Calculated properties

compound, space group, case, method, remark, ΔE relative to the I4/mmm configuration [meV/atom]
CdS3Sn2, I4/mmm, I4mm atomic arrangement, OFR2, doubtful: it includes the strain energy of another functional's geometry, 0.109
SSc4Se2Si, Pmmm, -, LDA, doubtful: it includes the strain energy of another functional's geometry, 14.20
PbCdSn2Se4, Cmme, -, LDA, doubtful: it includes the strain energy of another functional's geometry, 7.977
PdV6W, Pmmm, -, HSE06, doubtful: it includes the strain energy of another functional's geometry, -44.58